Relaxed structures from a DFT study of these cases:
- a regular Si-Si bond with added N near the interface of SiO2 on Si(001)
- a regular Si-Si bond near the interface of SiO2 on Si(001)

They can include metastable forms and reference structures, such as a clean host or a free molecule. Learned potentials proposed many of the starting structures, and made any amorphous part.

A periodic cell (H6NO86Si166, net moment 1 μB), relaxed in r2SCAN:
259
Lattice="12.1738 0 0 0 12.1738 0 -0.3008 0.1299 29.8115" pbc="T T T"
O 3.817 1.439 0.198
O 5.928 5.983 0.165
Si 9.404 4.364 0.34
Si 9.311 11.683 0.287
Si 2.531 9.039 0.427
Si 2.247 1.011 0.512
Si 11.726 7.911 0.509
Si 11.89 4.229 0.607
Si 5.316 1.948 0.673
Si 4.413 5.527 0.691
Si 7.177 10.614 0.672
O 9.289 1.044 0.841
Si 7.346 6.368 0.946
O 10.528 10.977 1.073
Si 2.328 11.053 1.707
Si 0.991 2.551 1.841
Si 3.513 7.369 1.844
Si 6.09 0.09 1.949
Si 7.247 8.546 1.882
Si 10.916 9.628 1.929
Si 12.031 6.095 1.98
Si 4.777 3.707 2.097
Si 9.375 1.711 2.363
Si 8.668 4.038 2.453
Si 5.361 8 3.226
Si 0.579 10.361 3.225
Si 4.164 11.574 3.169
Si 11.504 1.798 3.35
Si 2.837 3.12 3.292
Si 1.75 6.674 3.273
Si 9.067 9.028 3.302
Si 6.584 4.205 3.473
Si 10.296 5.423 3.457
Si 7.715 0.626 3.553
Si 3.496 1.217 4.574
Si 6.016 6.166 4.639
Si 1.16 8.527 4.61
Si 4.758 9.786 4.624
Si 2.351 4.908 4.709
Si 9.64 7.268 4.738
Si 8.436 10.877 4.683
Si 12.083 12.12 4.658
Si 10.973 3.619 4.778
Si 7.116 2.419 4.905
Si 1.73 0.59 6.007
Si 4.205 5.503 6.021
Si 11.51 7.924 6.013
Si 2.962 9.132 6.007
Si 6.585 10.326 6.03
Si 10.256 11.533 6.031
Si 5.249 1.794 6.102
Si 9.061 3.044 6.085
Si 0.58 4.266 6.12
Si 7.806 6.71 6.076
Si 9.66 1.197 7.401
Si 1.165 2.412 7.418
Si 4.748 3.668 7.414
Si 8.432 4.873 7.425
Si -0.071 6.11 7.412
Si 3.581 7.317 7.391
Si 7.196 8.525 7.43
Si 10.874 9.725 7.404
Si 2.344 10.95 7.378
Si 5.961 12.146 7.407
Si 7.812 0.609 8.74
Si 11.486 1.827 8.755
Si 2.958 3.049 8.79
Si 6.596 4.248 8.767
Si 10.27 5.496 8.763
Si 1.757 6.703 8.761
Si 5.388 7.899 8.791
Si 9.041 9.124 8.774
Si 0.524 10.36 8.755
Si 4.152 11.536 8.77
Si 3.573 1.213 10.121
Si 7.23 2.432 10.12
Si 10.894 3.666 10.118
Si 2.362 4.878 10.137
Si 9.637 7.284 10.142
Si 1.126 8.526 10.103
Si 4.771 9.728 10.132
Si 8.43 10.971 10.108
Si -0.078 12.194 10.121
Si 5.989 6.061 10.154
Si 1.744 0.631 11.491
Si 5.4 1.817 11.466
Si 9.059 3.079 11.474
Si 0.559 4.254 11.491
Si 4.167 5.468 11.537
Si 7.817 6.656 11.521
Si 11.48 7.905 11.464
Si 2.943 9.108 11.466
Si 6.604 10.367 11.468
Si 10.256 11.599 11.463
Si 9.684 1.275 12.827
Si -0.034 6.085 12.821
Si 7.185 8.524 12.8
Si 10.831 9.743 12.78
Si 2.331 10.937 12.786
Si 6.001 12.193 12.84
Si 1.191 2.457 12.9
Si 4.81 3.612 12.862
Si 8.448 4.842 12.929
Si 3.533 7.32 12.875
Si 8.988 9.173 14.131
Si 0.496 10.304 14.106
Si 4.144 11.529 14.144
Si 7.835 0.721 14.165
Si 11.502 1.879 14.218
Si 10.357 5.497 14.194
Si 5.377 7.952 14.187
Si 3.055 2.987 14.298
Si 6.58 4.204 14.291
Si 1.736 6.673 14.266
Si 8.377 11.046 15.444
Si -0.098 12.136 15.437
Si 5.983 6.137 15.515
Si 9.715 7.379 15.452
Si 3.601 1.081 15.641
Si 10.945 3.7 15.631
Si 2.517 4.87 15.613
Si 1.049 8.524 15.573
Si 4.777 9.761 15.565
Si 7.16 2.367 15.748
Si 7.951 6.553 16.68
Si 10.282 11.418 16.74
Si 1.783 0.09 16.819
Si 2.829 9.337 16.83
Si 6.449 10.907 16.784
Si 8.917 3.518 16.866
Si 0.701 4.311 16.939
Si 11.248 8.44 16.9
Si 5.552 1.031 17.009
Si 4.309 5.557 17.043
O 8.314 5.024 17.148
O 10.735 9.936 17.273
O 2.325 10.806 17.336
O 0.44 5.773 17.613
H 4.793 4.334 17.753
H 10.033 0.127 17.91
O 7.845 7.577 17.948
O 1.285 0.755 18.219
O 1.06 3.341 18.207
O 3.06 8.411 18.176
O 6.912 10.137 18.172
O 9.309 3.033 18.383
O 11.336 7.815 18.407
Si 4.141 7.298 18.673
Si 11.732 6.322 18.85
Si 7.036 8.659 18.827
O 10.415 5.412 18.98
O 5.532 8.083 18.975
Si 1.609 2.085 19.06
Si 4.638 1.343 19.215
O 3.221 2.182 19.257
Si 9.692 4.091 19.558
O 4.362 12.019 19.822
O 5.665 2.133 20.194
O 0.425 6.329 20.192
O 3.705 6.741 20.161
O 7.842 8.817 20.215
O 8.354 4.579 20.291
O 0.806 1.974 20.462
O 10.74 3.373 20.523
H 2.148 11.06 20.623
O 6.051 5.738 20.744
O 8.055 1.499 21.109
H 2.435 7.974 21.09
O 8.732 11.158 21.144
Si 3.487 11.422 21.078
O 10.631 0.85 21.206
Si 11.564 2.184 21.211
Si 7.283 4.943 21.417
Si 4.715 6.379 21.401
Si 6.598 2.06 21.516
Si 8.134 9.707 21.535
Si 9.135 0.442 21.692
Si 0.57 6.956 21.67
O 1.736 8.068 21.745
O 4.208 10.122 21.719
O 6.758 3.565 22.097
O 11.36 7.663 22.093
O 3.398 0.409 22.209
O 5.089 7.72 22.214
O 6.735 9.847 22.317
O 4.037 5.267 22.352
O 9.204 9.026 22.512
O 0.847 5.687 22.637
O 7.895 5.914 22.556
Si 5.254 9.283 22.607
O 5.917 1.114 22.65
O 11.845 2.662 22.732
O 10.041 4.576 23.124
Si 4.394 1.171 23.223
O 3.965 2.723 23.227
Si 10.397 8.243 23.237
O 9.03 0.521 23.313
Si 3.926 4.273 23.626
Si 8.987 5.65 23.717
Si 11.045 3.528 23.84
O 9.748 7.022 24.095
Si 1.121 5.333 24.181
O 5.029 9.472 24.209
O 2.499 4.524 24.334
O 11.238 9.187 24.253
O 11.347 0.262 24.423
Si 9.893 0.942 24.608
O 4.306 0.455 24.68
O 10.126 2.539 24.736
O -0.066 4.365 24.732
O 5.093 4.59 24.708
O 1.747 12.002 24.943
O 8.259 5.021 24.999
O 1.21 6.714 25.003
O 4.838 7.13 25.179
Si 5.492 8.579 25.485
Si 0.266 12.183 25.573
Si 3.131 0.129 25.746
O 7.116 8.607 25.657
Si 5.02 5.695 25.892
Si 11.214 9.404 25.864
O 9.193 0.415 25.955
O 9.65 9.393 26.262
O -0.215 10.793 26.29
O 0.355 1.358 26.51
Si 7.815 5.103 26.537
Si 1.208 7.418 26.455
O 2.353 8.558 26.513
O -0.212 8.177 26.616
O 2.952 1.44 26.688
O 6.402 5.875 26.712
O 3.344 11.058 26.747
O 3.795 5.289 26.849
Si 8.12 9.266 26.756
O 4.892 9.063 26.913
O 7.391 3.608 27.009
O 7.598 10.78 27.031
O 9.021 5.936 27.277
Si 3.387 9.536 27.28
Si 8.433 12.149 27.297
Si 1.594 1.966 27.407
O 1.786 3.585 27.557
O 1.46 6.242 27.556
O 7.468 1.154 27.824
Si 2.523 5.027 27.806
O 8.164 8.322 28.091
Si 7.319 2.681 28.335
Si 9.066 7.026 28.511
O 9.451 11.846 28.524
O 1.3 1.242 28.829
O 3.098 9.448 28.87
O 10.53 7.57 29.001
H 0.019 4.594 29.084
O 5.945 2.646 29.228
O 8.56 3.317 29.16
H 6.138 10.569 29.207
O 3.109 5.125 29.314
N 8.419 6.09 29.784
O 0.74 8.581 29.801

A periodic cell (H6NO86Si166, net moment 1 μB), relaxed in r2SCAN:
259
Lattice="12.1738 0 0 0 12.1738 0 -0.3008 0.1299 29.8115" pbc="T T T"
O 5.635 6.035 0.075
Si 9.394 11.274 0.137
O 3.818 1.404 0.176
Si 6.838 7.142 0.244
N 8.353 6.271 0.356
Si 2.503 8.981 0.426
O 10.357 10.004 0.408
Si 2.277 0.926 0.534
Si 11.835 7.633 0.616
Si 5.282 1.965 0.679
Si 11.971 3.9 0.708
Si 4.204 5.517 0.706
Si 7.102 10.7 0.653
Si 9.629 3.213 0.811
O 10.017 0.213 1.125
Si 8.569 5.091 1.675
Si 2.332 11.006 1.689
Si 1.154 2.443 1.95
Si 3.448 7.377 1.898
Si 10.884 9.381 1.857
Si 6.105 0.178 1.953
Si -0.019 5.852 2.003
Si 7.061 8.733 1.959
Si 4.793 3.756 2.069
Si 9.715 1.393 2.231
Si 0.48 10.424 3.126
Si 6.724 4.472 3.168
Si 4.169 11.61 3.161
Si 2.926 3.153 3.345
Si 10.235 5.59 3.302
Si 1.737 6.678 3.331
Si 5.256 8.079 3.285
Si 9.005 9.102 3.281
Si 7.824 0.758 3.428
Si 11.611 1.831 3.463
Si 3.545 1.25 4.586
Si 6.013 6.229 4.587
Si 1.089 8.597 4.564
Si 8.44 10.993 4.636
Si 7.241 2.647 4.655
Si 10.873 3.737 4.663
Si 2.377 4.94 4.743
Si 9.641 7.364 4.714
Si 4.711 9.866 4.663
Si 12.124 12.127 4.704
Si 5.381 1.928 5.947
Si 1.77 0.629 6.021
Si 9.062 3.132 6.043
Si 0.512 4.347 6.039
Si 4.234 5.56 6.014
Si 7.802 6.771 6.033
Si 11.488 8.003 6.014
Si 2.898 9.203 5.993
Si 6.596 10.41 5.995
Si 10.252 11.588 6.028
Si 6.006 0.094 7.33
Si 9.656 1.272 7.365
Si 1.126 2.485 7.356
Si 4.79 3.714 7.366
Si 8.429 4.945 7.399
Si 12.093 6.173 7.386
Si 3.575 7.384 7.359
Si 7.204 8.595 7.391
Si 10.861 9.791 7.413
Si 2.341 11.003 7.402
Si 7.825 0.675 8.72
Si 11.479 1.888 8.73
Si 2.957 3.107 8.716
Si 10.266 5.553 8.745
Si 1.758 6.753 8.732
Si 4.188 11.627 8.717
Si 6.606 4.304 8.751
Si 5.391 7.972 8.754
Si 9.032 9.175 8.769
Si 0.513 10.421 8.763
Si -0.092 0.084 10.113
Si 3.561 1.279 10.079
Si 7.233 2.488 10.109
Si 10.89 3.719 10.102
Si 2.372 4.923 10.098
Si 5.987 6.124 10.125
Si 9.633 7.333 10.132
Si 1.124 8.572 10.086
Si 4.791 9.809 10.094
Si 8.427 11.029 10.094
Si 5.39 1.869 11.442
Si 2.954 9.167 11.428
Si 1.743 0.683 11.469
Si 9.06 3.124 11.468
Si 0.568 4.297 11.464
Si 4.169 5.516 11.512
Si 7.813 6.701 11.508
Si 11.48 7.945 11.453
Si 6.607 10.422 11.46
Si 10.25 11.648 11.457
Si 5.989 0.071 12.83
Si 9.673 1.316 12.826
Si 4.806 3.658 12.849
Si -0.034 6.119 12.807
Si 3.534 7.371 12.846
Si 7.185 8.57 12.788
Si 10.831 9.783 12.766
Si 2.331 10.982 12.763
Si 1.187 2.501 12.886
Si 8.442 4.884 12.923
Si 8.991 9.21 14.121
Si 0.502 10.334 14.088
Si 4.136 11.565 14.137
Si 7.824 0.761 14.169
Si 11.499 1.913 14.21
Si 10.358 5.525 14.189
Si 1.739 6.712 14.249
Si 5.373 7.99 14.17
Si 3.052 3.023 14.288
Si 6.576 4.237 14.288
Si 9.718 7.412 15.442
Si 8.368 11.075 15.442
Si -0.1 12.16 15.418
Si 5.974 6.174 15.503
Si 3.587 1.11 15.64
Si 10.931 3.721 15.636
Si 2.507 4.903 15.604
Si 1.053 8.556 15.566
Si 4.769 9.789 15.558
Si 7.15 2.401 15.763
Si 7.945 6.593 16.662
Si 10.282 11.445 16.727
Si 1.77 0.104 16.815
Si 2.832 9.353 16.842
Si 6.442 10.926 16.787
Si 8.903 3.559 16.892
Si 0.692 4.324 16.936
Si 11.251 8.468 16.897
Si 5.537 1.045 17.014
Si 4.303 5.576 17.033
O 8.307 5.07 17.147
O 10.735 9.965 17.267
O 2.326 10.826 17.34
O 0.409 5.782 17.607
H 4.794 4.343 17.721
H 10.04 0.161 17.894
O 7.841 7.622 17.925
O 1.24 0.763 18.208
O 1.059 3.353 18.203
O 3.066 8.418 18.187
O 6.882 10.155 18.184
O 9.273 3.1 18.425
O 11.352 7.845 18.406
Si 4.138 7.292 18.689
Si 7.022 8.673 18.829
Si 11.729 6.348 18.854
O 10.395 5.467 19.019
O 5.53 8.073 18.99
Si 1.58 2.084 19.057
Si 4.609 1.318 19.223
O 3.192 2.151 19.254
Si 9.688 4.141 19.606
O 4.357 11.99 19.838
O 5.614 2.13 20.207
O 0.455 6.335 20.176
O 3.722 6.707 20.177
O 7.824 8.805 20.221
O 8.393 4.618 20.416
O 0.784 1.976 20.464
O 10.76 3.411 20.535
H 2.186 10.934 20.625
O 6.064 5.699 20.811
O 10.588 0.855 21.131
O 7.99 1.428 21.059
H 2.438 7.931 21.146
Si 3.496 11.373 21.097
Si 11.535 2.178 21.203
O 8.75 11.11 21.151
Si 4.717 6.346 21.433
Si 6.555 2.007 21.516
Si 7.275 4.901 21.521
Si 9.112 0.421 21.649
Si 8.149 9.665 21.552
Si 0.581 6.882 21.687
O 1.758 7.977 21.826
O 4.256 10.13 21.806
O 6.75 3.493 22.129
O 11.364 7.572 22.113
O 3.335 0.384 22.196
O 5.088 7.695 22.229
O 4.047 5.246 22.409
O 6.772 9.797 22.376
O 9.229 8.959 22.5
O 5.862 1.056 22.641
O 0.83 5.575 22.614
O 7.804 5.82 22.746
Si 5.288 9.239 22.664
O 11.772 2.587 22.752
Si 4.338 1.13 23.216
O 3.922 2.685 23.219
O 9.971 4.501 23.217
Si 10.407 8.175 23.248
O 9.014 0.543 23.262
Si 3.91 4.225 23.661
Si 11.003 3.45 23.887
Si 8.961 5.596 23.854
O 9.748 6.977 24.129
Si 1.092 5.264 24.173
O 11.258 9.12 24.255
O 5.08 9.347 24.275
O 2.485 4.492 24.368
O 11.261 0.156 24.474
Si 9.821 0.875 24.613
O 4.24 0.405 24.669
O -0.08 4.287 24.741
O 10.112 2.458 24.808
O 5.062 4.46 24.783
O 1.684 11.942 24.942
O 1.139 6.671 24.957
O 8.355 5.033 25.229
O 4.851 6.979 25.268
Si 5.5 8.432 25.55
Si 0.211 12.098 25.599
Si 3.078 12.218 25.74
O 7.12 8.378 25.753
O 8.994 0.319 25.871
Si 11.198 9.324 25.869
Si 4.998 5.542 25.991
O 9.627 9.32 26.219
O -0.231 10.701 26.322
Si 1.155 7.331 26.432
O 2.325 8.445 26.518
O 0.298 1.256 26.554
O -0.256 8.092 26.637
O 2.896 1.324 26.724
Si 7.822 4.955 26.741
O 3.316 10.942 26.693
Si 8.145 9.094 26.794
O 3.756 5.17 26.944
O 6.362 5.648 26.854
O 4.868 8.95 26.95
O 7.541 10.581 27.046
O 7.52 3.425 27.145
Si 8.285 12.01 27.226
Si 3.357 9.438 27.271
Si 1.542 1.863 27.44
O 1.367 6.124 27.496
O 1.721 3.481 27.556
O 7.216 0.929 27.743
O 8.922 5.679 27.696
Si 2.424 4.93 27.824
O 8.304 8.196 28.144
Si 7.3 2.415 28.38
O 9.378 11.833 28.407
Si 9.014 6.869 28.81
O 1.259 1.177 28.883
O 3.059 9.386 28.862
H -0.075 4.31 29.128
O 5.92 2.6 29.227
O 10.535 7.25 29.211
H 6.01 10.605 29.227
O 8.603 2.636 29.311
O 2.867 5.085 29.375
O 0.732 8.472 29.805

A periodic cell (H6NO86Si166, net moment 1 μB), relaxed in r2SCAN:
259
Lattice="12.1738 0 0 0 12.1738 0 -0.3008 0.1299 29.8115" pbc="T T T"
Si 9.409 11.278 0.116
O 3.843 1.426 0.165
N 8.395 6.163 0.421
Si 2.487 8.994 0.413
O 10.35 9.992 0.384
Si 2.302 0.945 0.527
Si 4.246 5.603 0.629
Si 11.806 7.656 0.602
Si 7.109 10.745 0.601
Si 5.305 1.993 0.668
Si 12.013 3.904 0.692
Si 9.7 3.159 0.799
Si 6.865 6.756 0.911
O 10.046 0.175 1.14
Si 8.668 4.995 1.738
Si 2.343 11.024 1.675
Si 10.886 9.406 1.85
Si 6.123 0.201 1.943
Si 1.196 2.465 1.948
Si 3.457 7.406 1.886
Si 7.065 8.81 1.936
Si 4.841 3.83 2.005
Si -0.008 5.867 1.977
Si 9.755 1.369 2.233
Si 6.758 4.523 3.138
Si 0.49 10.445 3.113
Si 4.184 11.632 3.147
Si 2.98 3.204 3.31
Si 10.29 5.582 3.336
Si 1.747 6.695 3.31
Si 5.269 8.118 3.277
Si 9.008 9.127 3.27
Si 7.843 0.775 3.424
Si 11.649 1.842 3.458
Si 1.099 8.614 4.546
Si 3.574 1.286 4.559
Si 7.243 2.661 4.649
Si 6.03 6.261 4.572
Si 8.446 11.01 4.633
Si 10.906 3.73 4.678
Si 2.397 4.964 4.726
Si 9.647 7.379 4.701
Si 4.716 9.896 4.661
Si -0.027 12.14 4.701
Si 5.399 1.935 5.946
Si 1.798 0.654 6.003
Si 9.071 3.139 6.033
Si 0.543 4.356 6.037
Si 4.255 5.579 6.001
Si 7.813 6.787 6.027
Si 11.498 8.022 5.997
Si 2.905 9.221 5.983
Si 6.604 10.428 5.994
Si 10.268 11.603 6.018
Si 6.015 0.106 7.331
Si 3.589 7.4 7.346
Si 9.668 1.286 7.357
Si 1.149 2.497 7.352
Si 4.803 3.728 7.353
Si 8.443 4.957 7.386
Si -0.067 6.189 7.369
Si 7.217 8.612 7.383
Si 10.874 9.806 7.403
Si 2.358 11.025 7.389
Si 7.837 0.69 8.714
Si 11.494 1.901 8.718
Si 2.976 3.121 8.709
Si 6.618 4.319 8.738
Si 10.28 5.567 8.73
Si 1.77 6.77 8.718
Si 5.402 7.987 8.744
Si 0.527 10.441 8.749
Si 4.198 11.638 8.714
Si 9.045 9.192 8.76
Si -0.08 0.1 10.104
Si 3.574 1.293 10.073
Si 7.243 2.504 10.099
Si 10.903 3.734 10.088
Si 2.383 4.939 10.085
Si 5.997 6.138 10.113
Si 9.645 7.347 10.119
Si 1.137 8.589 10.072
Si 4.801 9.82 10.088
Si 8.439 11.045 10.087
Si 5.401 1.885 11.434
Si 11.491 7.961 11.438
Si 2.964 9.18 11.42
Si 10.261 11.665 11.448
Si 1.754 0.699 11.46
Si 9.071 3.14 11.455
Si 0.579 4.312 11.451
Si 4.179 5.532 11.5
Si 7.824 6.716 11.495
Si 6.617 10.437 11.45
Si 5.999 0.086 12.821
Si 9.683 1.334 12.816
Si 4.813 3.674 12.839
Si -0.024 6.134 12.794
Si 3.541 7.384 12.836
Si 7.193 8.584 12.775
Si 10.84 9.798 12.752
Si 2.34 10.997 12.752
Si 1.196 2.518 12.875
Si 8.452 4.898 12.91
Si 8.998 9.226 14.106
Si 0.509 10.349 14.075
Si 4.144 11.581 14.126
Si 7.833 0.777 14.158
Si 11.508 1.933 14.2
Si 10.368 5.54 14.175
Si 1.746 6.726 14.238
Si 5.382 8.004 14.157
Si 3.058 3.039 14.279
Si 6.585 4.251 14.275
Si 9.723 7.428 15.424
Si 8.375 11.09 15.429
Si -0.094 12.176 15.402
Si 5.98 6.188 15.488
Si 4.776 9.804 15.545
Si 3.592 1.125 15.629
Si 10.939 3.74 15.63
Si 2.509 4.918 15.597
Si 1.058 8.57 15.553
Si 7.156 2.415 15.753
Si 7.951 6.608 16.646
Si 10.288 11.463 16.711
Si 1.773 0.118 16.801
Si 2.837 9.368 16.826
Si 6.448 10.94 16.774
Si 8.908 3.575 16.882
Si 0.696 4.342 16.936
Si 11.253 8.485 16.878
Si 5.542 1.056 17.002
Si 4.309 5.59 17.018
O 8.313 5.086 17.134
O 10.743 9.983 17.249
O 2.332 10.841 17.325
O 0.419 5.795 17.62
H 4.8 4.359 17.709
H 10.047 0.178 17.879
O 7.847 7.639 17.906
O 1.235 0.772 18.194
O 1.064 3.363 18.195
O 3.071 8.434 18.171
O 6.889 10.17 18.172
O 9.273 3.116 18.416
O 11.341 7.861 18.387
Si 4.142 7.307 18.669
Si 7.027 8.686 18.813
Si 11.721 6.371 18.851
Si 1.579 2.09 19.048
O 10.39 5.484 19.014
O 5.536 8.086 18.971
Si 4.608 1.318 19.211
O 3.191 2.15 19.244
Si 9.688 4.155 19.599
O 4.358 11.989 19.826
O 5.609 2.133 20.194
O 0.428 6.387 20.184
O 3.724 6.723 20.155
O 7.827 8.81 20.206
O 8.392 4.626 20.413
O 0.782 1.983 20.453
O 10.763 3.424 20.524
H 2.183 10.93 20.595
O 6.063 5.708 20.802
O 10.582 0.866 21.111
O 7.98 1.427 21.053
H 2.45 7.925 21.136
O 8.755 11.111 21.136
Si 3.488 11.373 21.079
Si 11.531 2.187 21.191
Si 4.712 6.356 21.415
Si 6.545 2.01 21.507
Si 7.27 4.906 21.514
Si 8.141 9.672 21.537
Si 9.109 0.424 21.634
Si 0.577 6.92 21.697
O 1.788 7.978 21.833
O 4.239 10.133 21.804
O 6.742 3.496 22.117
O 3.315 0.388 22.171
O 5.084 7.701 22.219
O 11.392 7.652 22.152
O 6.757 9.815 22.346
O 4.025 5.251 22.373
O 9.203 8.958 22.499
O 5.843 1.063 22.631
O 0.796 5.592 22.604
O 11.764 2.587 22.742
O 7.794 5.82 22.745
Si 5.281 9.246 22.654
O 9.018 0.54 23.247
Si 4.314 1.135 23.195
O 3.894 2.689 23.191
O 9.96 4.496 23.206
Si 10.384 8.202 23.269
Si 3.889 4.231 23.626
Si 8.958 5.596 23.847
Si 10.993 3.448 23.878
O 9.747 6.974 24.119
Si 1.072 5.275 24.158
O 2.469 4.506 24.34
O 11.161 9.165 24.317
O 5.095 9.356 24.268
O 11.261 0.156 24.476
O 4.209 0.409 24.646
Si 9.819 0.87 24.601
O -0.091 4.292 24.732
O 5.054 4.468 24.734
O 10.105 2.454 24.799
O 1.122 6.684 24.939
O 1.66 11.911 24.969
O 8.367 5.041 25.23
O 4.847 6.987 25.238
Si 5.5 8.434 25.543
Si 0.188 12.093 25.622
Si 3.065 12.216 25.734
O 8.986 0.297 25.849
O 7.115 8.38 25.776
Si 4.99 5.543 25.946
Si 11.153 9.325 25.935
Si 1.157 7.343 26.415
O 9.609 9.246 26.382
O 11.885 10.718 26.366
O 2.329 8.454 26.492
O 0.288 1.262 26.562
O 2.888 1.33 26.708
Si 7.815 4.98 26.735
O -0.246 8.1 26.651
O 3.333 10.949 26.691
O 6.341 5.637 26.82
O 3.742 5.163 26.886
O 4.864 8.945 26.945
Si 8.089 9.08 26.877
O 7.526 10.591 27.07
O 7.552 3.447 27.15
Si 8.289 12.014 27.218
Si 3.356 9.441 27.261
Si 1.54 1.87 27.435
O 1.367 6.13 27.471
O 1.723 3.488 27.553
O 7.23 0.946 27.726
O 8.875 5.746 27.699
Si 2.428 4.941 27.791
O 8.115 8.2 28.256
Si 7.329 2.426 28.372
O 9.396 11.854 28.39
O 3.041 9.39 28.847
O 1.274 1.188 28.882
Si 8.93 6.9 28.852
H -0.039 4.319 29.112
O 5.952 2.618 29.219
O 10.457 7.321 29.217
H 5.996 10.642 29.192
O 8.638 2.623 29.302
O 2.905 5.132 29.327
O 5.323 6.398 29.751
O 0.712 8.487 29.795
